DFT results

| Compound | Case | Theory | Remark | Result |
|---|---|---|---|---|
| IrF dissociation step (IrF(a) → Ir(a) + F(a)) on Ir(211) with an existing oxygen adlayer of 11.0 atoms/nm² | 1.09 nm² cell | optB88-vdW//rev-vdW-DF2 | this method puts whole depositions too far uphill; the layer rearranges into a higher form than its reference, and a lower one may exist; an adsorbed state may be short-lived; the search may have missed a lower arrangement of the layer | reaction energy (each species adsorbed separately) 0.16 eV |
| the reaction CNH2* → CNH* + H* on Si-terminated NiSi2(111) | - | optB88-vdW//rev-vdW-DF2 | not checked against measurements | reaction energy (each species adsorbed separately) -0.18 eV |
| the reaction cyclo[CH(SiI3)CHCHCHCH]* → cyclo[CH(SiI2)CHCHCHCH]* + I* on Ru/Si-terminated CsCl-type RuSi(110) | - | r²SCAN+rVV10//rev-vdW-DF2 | not checked against measurements | reaction energy (each species adsorbed separately) -2.09 eV |
| SiF₂N(CH₃)₂* → SiFN(CH₃)₂* + F* on the Si-terminated (10-11) surface of hexagonal MoSi₂ | - | optB88-vdW//rev-vdW-DF2 | not checked against measurements | reaction energy (each species adsorbed separately) 0.14 eV |
| amorphous Al₂O₃ film surface with an areal OH density of 7.2/nm² | reaction O-H* + Ru(EtCp)2 → O-Ru(EtCp)* + EtCpH (Ru(EtCp)2 = bis(ethylcyclopentadienyl)ruthenium) at a full inhibitor layer of bis(dimethylamino)dimethylsilane (bound by SiMe2(NMe2)2 + H* → SiC4H12N* + C2H7N; 1.8 per nm²), less one molecule per cell,, 1.11 nm² cell | optB88-vdW//r²SCAN+rVV10 | not checked against measurements; one patch of a glass that a learned potential made; the slab has a lower form | reaction energy (from the separated reactants to the adsorbed products) 0.03 eV; reaction energy (from the separated reactants to the separated products) 1.22 eV |
| amorphous SiO₂ film surface with an areal OH density of 4.1/nm² | reaction [C2H3O2]* + HfCpCl3 → Cl* + [C2H3O2]Hf(C5H5)Cl2 (HfCpCl3 = trichloro(cyclopentadienyl)hafnium) at a full inhibitor layer of acetic acid (bound by AcOH + OH* → C2H3O2* + H2O; 3.4 per nm²), less one molecule per cell,, 1.45 nm² cell | HSE06-D3(BJ)//r²SCAN+rVV10 | not checked against measurements; one patch of a glass that a learned potential made; the slab has a lower form | reaction energy (from the separated reactants to the adsorbed products) -0.75 eV; reaction energy (from the separated reactants to the separated products) 0.31 eV |
| reaction AlH2(iPr-amd)* → AlH2* + iPr-amd* on Al-terminated θ-CuAl2(001) | iPr-amd: N,N'-diisopropylacetamidinate | rev-vdW-DF2 | this method puts whole depositions too far uphill | reaction energy (each species adsorbed separately) 0.08 eV |
| the reaction Co(tmeda)Cl2* + Al* → Co(tmeda)Cl* + AlCl* on Al/Co-terminated CoAl(110) | tmeda: tetramethylethylenediamine | optB88-vdW//rev-vdW-DF2 | this method puts whole depositions too far uphill | reaction energy (each species adsorbed separately) -1.50 eV |
| loss of the cyclo-C(CHCH₃)CHCHCHCHCH ligand from Ru(cyclo-C(CHCH₃)CHCHCHCHCH)(CH₂CHCHCH₂)* to the Ru(0001) surface, leaving Ru(CH₂CHCHCH₂)* | - | r²SCAN+rVV10//rev-vdW-DF2 | this method puts whole depositions too far uphill | reaction energy (each species adsorbed separately) -0.47 eV |
| loss of one H atom from adsorbed CH₂C to the Al/Ni-terminated NiAl(110) surface, leaving CHC* and H* | - | rev-vdW-DF2 | not checked against measurements | reaction energy (each species adsorbed separately) 0.18 eV |
| decomposition of adsorbed Al(N(CH₃)₂)3Cl to adsorbed Al(N(CH₃)₂)2Cl and adsorbed N(CH₃)₂ on Al₃Ti(110) with Al termination | - | optB88-vdW//rev-vdW-DF2 | this method puts whole depositions too far uphill | reaction energy (each species adsorbed separately) -0.81 eV |
| dissociation of adsorbed BHCl₂ into adsorbed BHCl and Cl on Ni(111) | - | optB88-vdW//rev-vdW-DF2 | not checked against measurements | reaction energy (each species adsorbed separately) -0.65 eV |
| otherwise bare Si(001)-(2×1) | reaction AsH* → As* + H* (decomposition of an adsorbed fragment; the group's H moves to a surface Si atom that is three or more bonds from its site) bridging neighbouring atoms of two dimers in one row (Si and Si), 2.36 nm² cell | rev-vdW-DF2//r²SCAN+rVV10 | not checked against measurements; the path was followed in a higher electronic state; the reference surface relaxed to a lower form | reaction energy -0.70 eV |
| cyclo[CH(CH₃)CH₂CH₂CH₂CH₂CH₂]* → cyclo[C(CH₃)CH₂CH₂CH₂CH₂CH₂]* + H* on Mo(110) | - | r²SCAN+rVV10//rev-vdW-DF2 | not checked against measurements | reaction energy (each species adsorbed separately) -0.17 eV |
| NH₂/NH-terminated amorphous Si₃N₄ (4.3 NH₂/nm², 4.3 NH/nm²) | reaction C5H7O2* + H2O → Hacac + OH* at a full inhibitor layer of acetylacetone (enol) (bound by Hacac + NH2* → C5H7O2* + NH3; 3.4 per nm²), 1.16 nm² cell | optB88-vdW//r²SCAN+rVV10 | r2SCAN+rVV10 missed its lab check on layers' densities and losses; its edge-sharing tetrahedra may be unusually reactive; one patch of a glass that a learned potential made; the slab has a lower form | reaction energy (from the separated reactants to the adsorbed products) -0.82 eV; reaction energy (from the separated reactants to the separated products) -0.03 eV; desorption energy of the gaseous product 0.79 eV |
| the reaction cyclo[CH(SiI3)CHCHCHCH]* → cyclo[CH(SiI2)CHCHCHCH]* + I* on Si-terminated PtSi(011) (axes b < a < c) | - | optB88-vdW//rev-vdW-DF2 | not checked against measurements | reaction energy (each species adsorbed separately) -1.14 eV |
| Si₀.₅Ge₀.₅(100)(2×1) with two H per dimer (one on each atom) | etch step (*Si)SiF3 + HF(g) → *SiH + SiF4(g) (HF breaking the last Si-Si back bond; once the site has reacted with 2 HF), at the Si that starts bonded to F at 1.58, F at 1.59, F at 1.59 and Si at 2.33 Å, whose 2.33 Å bond breaks, 1.22 nm² cell | r²SCAN+rVV10 | not checked against measurements; may include the relief of strain in an etched pit; one random arrangement of the alloy | reaction energy (from the separated reactants to the separated products) -1.43 eV; reaction energy (from the separated reactants to the adsorbed products, before desorption) -1.73 eV; desorption energy of the gaseous product 0.30 eV |
| OH-terminated 4H-SiC(0001) (one OH per surface Si atom) | reaction O-H* + MoOCl4 → O-MoOCl3* + HCl, 0.98 nm² cell | optB88-vdW//r²SCAN+rVV10 | not checked against measurements; on the hexagonally stacked one of this polytype's two terraces | reaction energy (from the separated reactants to the adsorbed products) 0.31 eV; reaction energy (from the separated reactants to the separated products) 0.62 eV; reaction energy (from the separated reactants to the separated products, with the surface annealed) 0.18 eV; desorption energy of the gaseous product 0.31 eV |
| the reaction NH3* + Cl* → NH2* + HCl* on Co/Si-terminated CoSi(100) | - | RPBE//rev-vdW-DF2 | not checked against measurements | reaction energy (each species adsorbed separately) 1.01 eV |
| the reaction Mo((CH3)3CNH)(NH2)* → Mo((CH3)3CNH)(NH)* + H* on Mo/N-terminated β-Mo2N(001) | - | r²SCAN+rVV10//rev-vdW-DF2 | this method puts whole depositions too far uphill; the program warned about an electronic state | reaction energy (each species adsorbed separately) -0.06 eV |
| loss of one H atom from adsorbed CH₂C(NH)NH₂ to the Ni/Si-terminated NiSi(111) surface, leaving CH₂C(N)NH₂* and H* | - | optB88-vdW//rev-vdW-DF2 | not checked against measurements | reaction energy (each species adsorbed separately) -0.52 eV |
| *AlH₃ → *AlH₂ + *H on RuAl(100) (Al-terminated) | - | r²SCAN+rVV10//rev-vdW-DF2 | this method puts whole depositions too far uphill | reaction energy (each species adsorbed separately) 0.65 eV |
| the reaction SiH3SiH2* → SiH3* + SiH2* on Si-terminated CoSi2(111) | - | optB88-vdW//rev-vdW-DF2 | not checked against measurements; a bond is so stretched that an adsorbate may be little more than its pieces | reaction energy (each species adsorbed separately) -0.44 eV |
| reaction SiCl₃CH₂CHCH₂* → CH₂CHCH₂* + SiCl₃* on Si-terminated IrSi(011) (axes b < a < c) | - | r²SCAN+rVV10//rev-vdW-DF2 | not checked against measurements | reaction energy (each species adsorbed separately) -1.38 eV |
| amorphous Si2N2O with 1.7 NH2, 3.4 OH and 3.4 NH per nm² | reaction O-H* + GeCl4 → O-GeCl3* + HCl, 1.18 nm² cell | rev-vdW-DF2//r²SCAN+rVV10 | not checked against measurements; its edge-sharing tetrahedra may be unusually reactive; one patch of a glass that a learned potential made; the adsorbed by-product has given its proton to another atom; the slab has a lower form | reaction energy (from the separated reactants to the adsorbed products) -0.42 eV; desorption energy of the gaseous product 0.40 eV |
| the reaction CH2CH* → CH2C* + H* on Ni-terminated δ-Ni2Si(100) (axes b < a < c) | - | optB88-vdW//rev-vdW-DF2 | not checked against measurements | reaction energy (each species adsorbed separately) 0.44 eV |
| amorphous Al2SiO5 | reaction Al-O + H2O → Al-OH + H-O of one molecule with one Al-O bond, at one 1.92 Å bond picked for a low transition state, with the attacked Al bonded to 5 O, and the leaving O to 3 Al at angles of 124° and 127° to the bond | r²SCAN+rVV10 | this method missed its lab check on reaction energies; a learned potential made the glass; other bonds change too; the search is unsure in glasses with a metal | reaction energy (from the free gas and the empty glass, negative if favourable) -1.44 eV |
| decomposition of adsorbed Pt(CH₃)(CO) to adsorbed Pt(CH₃) and adsorbed CO on the Pt(111) surface | - | rev-vdW-DF2 | this method puts whole depositions too far uphill | reaction energy (each species adsorbed separately) 0.00 eV |
| loss of one H atom from adsorbed CH₃OH to the N/Ti-terminated TiN(100) surface, leaving CH₂OH* and H* | - | rev-vdW-DF2 | not checked against measurements | reaction energy (each species adsorbed separately) 1.01 eV |
| loss of one H atom from adsorbed CH₃CCH to the Al/Sc-terminated Al₃Sc(111) surface, leaving CH₃CC* and H* | - | optB88-vdW//rev-vdW-DF2 | not checked against measurements | reaction energy (each species adsorbed separately) 0.31 eV |
| conversion of Ta(NH)I₅* + H* to Ta(NH)I₄* + HI* on the N termination of ε-TaN(10-11) | - | optB88-vdW//rev-vdW-DF2 | this method puts whole depositions too far uphill; a pose with a barely broken bond is lower | reaction energy (each species adsorbed separately) -1.36 eV |
| AlN(0001), with NH2 on three in four of the top Al atoms and NH3 on the rest | reaction N-H* + Hf(NO3)4 → N-Hf(NO3)3* + HNO3, 1.00 nm² cell | optB88-vdW//r²SCAN+rVV10 | not checked against measurements; the polar slab has an unscreened field | reaction energy (from the separated reactants to the separated products) -0.34 eV |